HSE06 + transition-state theory with r²SCAN prefactors predicts that V_O defect in amorphous In-Ga-Zn oxide, In/Ga/Zn = 2/1/1 (remark: a learned potential made the glass; not checked against measurements) has a std. dev. over samples of the defect's diffusion activation energy, q = +2, 100–400 °C of 0.18 eV.